First-principles data

Si(100)-(2×1), with one H on each dimer atom, etch step (*Si)2(*SiH)SiH + HCl(g) → (*Si)2SiHCl + *SiH2 (HCl breaking the Si-Si dimer bond; biaxially strained by +2%), 1.23 nm² cell; transition-state theory on RPBE//r2SCAN+rVV10 (remark: r2SCAN+rVV10 missed its lab check on barriers); decadic logarithm of the barrier-crossing frequency per vacant site in s⁻¹ from the gas at 1 Torr and 25 °C -23.6; decadic logarithm of the barrier-crossing frequency per vacant site in s⁻¹ from the gas at 1 Torr and 250 °C -12.1; decadic logarithm of the barrier-crossing frequency per vacant site in s⁻¹ from the gas at 1 Torr and 600 °C -5.8
the aqueous cleavage of the Sn-O bond of Sn(CH3)(OH)2-OSn(OH)2CH3 (a cluster model of a tin-oxo resist) by HF, 3 further explicit waters, etchant at 1 mol/L, an alternative to the lowest path found, a path on which the metal first binds the new group; r2SCAN-D4/SMD//B3LYP-D4 (remark: this method missed its lab check; rough, as a constrained structure stands in for a saddle; the metal has fewer neighbors than in many solids, so may react far more easily than its film; the metal may hold too few waters; ωB97M-V's barriers on metals are below measured ones; forms with a further bridge, which can be much lower, were left out); ΔG‡(25 °C, largest rise from reactants or any earlier minimum) 50.9 kJ mol⁻¹
CH3CCH on the (111) surface of iridium; detailed balance with unit sticking on RPBE//rev-vdW-DF2 (remark: the same calculation in rev-vdW-DF2 missed its lab check on binding energies); common logarithm of the desorption rate coefficient k_des in s⁻¹ at 200 °C -3.9; common logarithm of the desorption rate coefficient k_des in s⁻¹ at 300 °C -0.2; common logarithm of the desorption rate coefficient k_des in s⁻¹ at 400 °C 2.4
bare W(110), trichloro(cyclopentadienyl)hafnium adsorbed on a full inhibitor layer of acetic acid (bound by AcOH → C2H3O2* + ½ H2; 7.4 per nm²), less one molecule per cell,, 1.48 nm² cell; optB88-vdW//r2SCAN+rVV10 (remark: not checked against measurements; a better pose may have been missed); energy of molecular adsorption, with negative values meaning bound -0.54 eV
the reaction SiF(CH3)2* → SiFCH3* + CH3* on Ru(0001); RPBE//rev-vdW-DF2; forward barrier E_a,fwd, referenced to the adsorbed reactant 0.25 eV
a-Si3N4 with an areal density of 4.3 per nm² for NH2 and 4.3 per nm² for NH, reaction [C2H3O2]* + Mo(MeCp)(CO)2(NO) → [C2H3O2]Mo(MeCp)(CO)(NO)* + CO (Mo(MeCp)(CO)2(NO) = dicarbonyl(methylcyclopentadienyl)(nitrosyl)molybdenum) at a full inhibitor layer of acetic acid (bound by AcOH + NH2* → C2H3O2* + NH3; 4.3 per nm²), simulation cell cross-section 1.16 nm²; optB88-vdW//r2SCAN+rVV10 (remark: not checked against measurements; its edge-sharing tetrahedra may be unusually reactive; one patch of a glass that a learned potential made; the slab has a lower form); reaction energy to the adsorbed products, relative to the separated reactants 0.50 eV; E(separated products) − E(separated reactants) 0.66 eV
ZnGaInO4 (P2/m, No. 10), N_O defect, Ga and Zn ordered in rows, charge 0, spin 1/2, on the O site with 2 Ga and 2 Zn at a mean 2.03 Å, about Cs symmetry, nucleus: Zn with 1 N at 1.98 Å and 3 O at 1.98 to 2.00 Å, 1.98 Å from the atom with the most spin; HSE06 (remark: the isotropic part lacks core polarization); zinc-67 hyperfine interaction along the principal axis of weakest coupling -21.2 MHz; intermediate-magnitude principal value of the ⁶⁷Zn hyperfine tensor -22.6 MHz; ⁶⁷Zn principal hyperfine coupling constant (largest in magnitude) -26.1 MHz
subsurface interstitial O under the Al-terminated Al3Ti(110) surface, the most weakly bound atom of an adsorbed layer of 5.7 O atoms/nm² (4 per cell), with the others left on the surface, most stable site up to 2.15 Å deep; rev-vdW-DF2; O vib. freq. (fixed host, min. of 3 modes) 289 cm-1; O vibrational frequency (second highest of three modes, frozen lattice) 398 cm-1; frozen-host frequency of the hardest of the three vibrational modes of the oxygen atom 595 cm-1
alpha-Al2O3 (R-3c, No. 167), Va_Al–Si_Al, charge 0, spin 1, about C1 symmetry, nucleus: O with 3 Al at 1.77 to 1.85 Å, 3.11 Å from the atom with the most spin; DD-PBE0 on HSE06 geometries; ¹⁷O isotropic hyperfine coupling constant -4.66 MHz; ¹⁷O anisotropic hfi parameter (A∥ − a)/2 -3.00 MHz; Voronoi spin population of the atom 0.034 electrons
isolated slab with 8 metal-atom layers built from bulk P21/c HfO2 in the (-101) orientation, 2 O replaced by 2 F apiece on each surface per 35 Å² cell; r2SCAN+rVV10 (remark: not checked against measurements; the k-mesh can miss a band edge); E_vac − E_CBM(bulk) averaged over both faces 4.71 eV
amorphous Al2O3 with an amorphous HfO2 overlayer, Hf atom (bonded to 7 O at 2.04 to 2.38 Å; 2.9 Å from the defect's centre; 3.2 Å into the amorphous HfO2 from the interface) at an O vacancy (charge +2; 1.7 Å into the amorphous HfO2 from the interface) in a stack; PBEsol ΔSCF on HSE06 geometries (remark: atoms' shifts narrowly missed their lab check; one small model of the interface; includes a wider rearrangement of the stack; the frozen core made Hf's shifts 21% too large in test molecules); Hf 4f binding energy shift with respect to the same atom without the defect 0.26 eV; contribution of initial-state effects to the hafnium 4f XPS shift compared with the same atom without the defect 0.27 eV; Hf 4f ΔBE, final-state part (with defect minus without, same atom) -0.01 eV
SiCl4* on Si-terminated PtSi(011) (setting with b < a < c); optB88-vdW//rev-vdW-DF2 (remark: the same calculation in rev-vdW-DF2 missed its lab check on binding energies); free energy of adsorption with harmonic vibrational contributions at 200 °C and 10 Pa 0.66 eV; free energy of adsorption with harmonic vibrational contributions at 300 °C and 10 Pa 0.89 eV; free energy of adsorption with harmonic vibrational contributions at 400 °C and 10 Pa 1.12 eV
gas-phase dissociative electron attachment e⁻ + SnMe2(OMe) → SnMe2 + OCH3⁻; CCSD(T)//ωB97X-D3(BJ) (remark: not checked against measurements); thermochemical onset at 0 K 0.75 eV
surface-bound AlH(CH3)2 on aluminum-terminated θ-CuAl2(001); RPBE//rev-vdW-DF2 (remark: the same calculation in rev-vdW-DF2 missed its lab check on binding energies); free energy of adsorption with harmonic vibrational contributions at 200 °C and 10 Pa 0.33 eV; free energy of adsorption with harmonic vibrational contributions at 300 °C and 10 Pa 0.59 eV; free energy of adsorption with harmonic vibrational contributions at 400 °C and 10 Pa 0.84 eV
a free-standing (100) film of 6 cation layers cut from monoclinic (P21/c) Hf0.5Zr0.5O2, Hf and Zr in alternate planes, in-plane lattice relaxed, with areas as cut, bare; r2SCAN+rVV10 (remark: the same calculation in HSE06 missed its lab check; the k-mesh can miss a band edge); ionisation energy I from bulk E_v (mean of top and bottom faces) 7.84 eV
gas-phase reaction SnMe2(OMe)2 → SnMe(OMe)2 + Me; ωB97M-V//PBE0-D3(BJ) in PySCF; bond-breaking enthalpy at 298 K 286.6 kJ mol⁻¹